Ti_4 cluster on the clean GaN(10-10) surface (lowest form found, unreacted with the surface) was studied in rev-vdW-DF2 (remark: the same calculation in r2SCAN+rVV10 missed its lab check; rests on an intact structure that is metastable against reacting with the surface; the flat form isn't level), where its formation energy per atom with respect to bulk metal equals 0.53 eV and its binding energy per atom relative to free atoms (positive = bound) equals 4.86 eV. Within DFT-PBEsol, an adsorbed Ag4 cluster on an α-cristobalite SiO2(101) slab with areal densities of 2.4 nm⁻² for OSi(CH3)3 and 2.4 nm⁻² for OH (lowest form found, unreacted with the surface) (remark: the same calculation in r2SCAN+rVV10 missed its lab check; may include a change of the surface itself; an atom lies within the surface; a cluster changed between flat and heaped in this method; the flat form isn't level) is found to have a formation energy per atom with respect to bulk metal of 1.57 eV, a binding energy per atom relative to free atoms (positive = bound) of 1.52 eV and an E_frag (2 + 2 atoms, fragments adsorbed) of 0.89 eV. an adsorbed W 5-mer on clean rutile-type TiO2(110) (lowest form found, unreacted with the surface) was studied in DFT-PBEsol (remark: the same calculation in r2SCAN+rVV10 missed its lab check; depends on the slab's thickness), where its formation energy per atom with respect to bulk metal equals 2.35 eV and its binding energy per atom relative to free atoms (positive = bound) equals 6.79 eV. Within r²SCAN+rVV10, Pd6/Ti(0001) (lowest form found, unreacted with the surface) (remark: this method missed its lab check; the slab's magnetism may be an artefact; this method wrongly makes the bulk metal magnetic) is found to have a formation energy per atom with respect to bulk metal of -0.83 eV. Nb 3-mer on Si(111) with a complete CH3 termination of one CH3 on every top Si atom (lowest form found, unreacted with the surface) was studied in r²SCAN+rVV10 (remark: this method missed its lab check; rests on an intact structure that is metastable against reacting with the surface), where its formation energy per atom with respect to bulk metal equals 3.99 eV and its binding energy per atom relative to free atoms (positive = bound) equals 2.77 eV. a 5-atom Al cluster on TiN(111), with a full layer of F in the places of the next N (lowest form found, unreacted with the surface) was studied in RPBE (remark: the same calculation in r2SCAN+rVV10 missed its lab check; a larger cell may hold a lower, longer shape; rests on an intact structure that is metastable against reacting with the surface; an idealized termination), where its formation energy per atom with respect to bulk metal equals 1.48 eV, its binding energy per atom relative to free atoms (positive = bound) equals 1.68 eV and its E_frag (3 + 2 atoms, fragments adsorbed) equals 2.62 eV. Within RPBE, Pd_2 cluster on the clean RuAl(110) surface (lowest form found, unreacted with the surface) (remark: the same calculation in r2SCAN+rVV10 missed its lab check; this method wrongly makes the bulk metal magnetic) is found to have a formation energy per atom with respect to bulk metal of -0.17 eV. Within DFT-PBEsol, a 3-atom W cluster on bare monoclinic WO3(001) (lowest form found, unreacted with the surface) (remark: the same calculation in r2SCAN+rVV10 missed its lab check; may include a change of the surface itself; an atom lies within the surface; rests on an intact structure that is metastable against reacting with the surface; the flat form may be barely stable, or a saddle; the flat form isn't level) is found to have a formation energy per atom with respect to bulk metal of 2.06 eV and a binding energy per atom relative to free atoms (positive = bound) of 7.09 eV.